DFT results

[DFT-PBEsol] α-cristobalite SiO2(101) with 4.9 single silanols per nm², band of the antisymmetric C-H stretch of CH3 bonded to C (2 modes per cell) at the reacting site after the step O-H* + SiMe3(OEt) → O-SiMe2(OEt)* + CH4, 1.6 nm² cell (remark: not checked against measurements; the product may have lower forms; rough, from few k-points): absolute IR intensity A per cell (E ∥ surface, both directions summed) = 11 km/mol
[r2SCAN on HSE06 geometries] MgO (magnesium oxide), N(O)-V(O) pair, charge +2, spin 1/2, about C2 symmetry, nucleus: O with 6 Mg at 2.06 to 2.18 Å, 2.89 Å from the atom with the most spin, mean of 2 alike: C_Q(¹⁷O) = -0.71 MHz, net unpaired spin inside the atomic Voronoi polyhedron = 0.028 electrons
[hybrid DFT (HSE06)] MgZn7Se8 (No. 216), Bi(Se) defect, ordered alloy, 16e site, 4 Zn neighbours at a mean 2.47 Å (remark: not checked against measurements): ZPL energy for hole capture by the -1 charge state = 1.30 eV, Franck–Condon shift for hole capture at charge -1 = 0.33 eV, mean phonon energy E_ph for capture of a hole by the -1 charge state = 22 meV, lower bound on the HR factor for hole capture at charge -1 = 14.8, ΔE_b (classical, nonradiative hole capture, q = -1) = 0.71 eV, PL band maximum ħω_max for radiative capture of a VBM hole in charge state -1 = 0.97 eV
[DD-r2SCAN] monoclinic hafnium oxide (No. 14), In(Hf)-Nb(Hf) pair, lowest-energy configuration for each charge state (remark: not checked against measurements): relaxation volume of the defect with charge 0 = -0.6 Å^3, biaxial strain coefficient of the formation energy, (001) plane, tensile strain positive, charge state q = 0 = 45 meV/%, formation energy change per unit tensile strain under [100] uniaxial stress, defect charge 0 = 11 meV/%
[RPBE//rev-vdW-DF2] the reaction HfNF2* → HfF2* + N* on Hf/N-terminated HfN(100) (remark: this method puts whole depositions too far uphill): ΔE_rxn (species adsorbed separately) = 2.24 eV
[DFT (r2SCAN)] amorphous 4:1:1 indium-gallium-zinc oxide, O atom (bonded to 1 In and 2 Zn; 3.85 Å from the defect) at interstitial H (charge +1; as a hydroxyl; nearest metals Ga at 2.7 Å, Ga at 2.7 Å, In at 2.8 Å, In at 2.8 Å and In at 3.0 Å) (remark: such values missed their lab check; a learned potential made the glass): C_Q (e²qQ/h) of ¹⁷O = 5.29 MHz, EFG tensor asymmetry = 0.08
[DFT (r2SCAN)] amorphous 3:1:1 indium-gallium-zinc oxide, O atom (bonded to 3 In and 1 Ga; 3.73 Å from the defect) at an O vacancy with one H 4.0 Å away (charge -1; as H on metal; the missing O was bonded to 2 In and 2 Zn; the metals nearest to the vacant site are Ga at 1.6 Å, In at 1.6 Å, Zn at 2.1 Å, Ga at 3.2 Å and Zn at 3.4 Å) (remark: such values missed their lab check; a learned potential made the glass; it may ionize in a larger cell; metals trap two of the electrons, and in HSE06 such forms are almost never as stable as charge +1): C_Q (e²qQ/h) of ¹⁷O = 3.40 MHz, EFG tensor asymmetry = 0.15
[RPBE//rev-vdW-DF2] Ni(CH2CHCH2)2* decomposition to Ni(CH2CHCH2)* + CH2CHCH2* on an Ni-terminated δ-Ni2Si(100) slab with axes labelled so that b < a < c: energy barrier for the surface reaction from the adsorbed initial state = 0.32 eV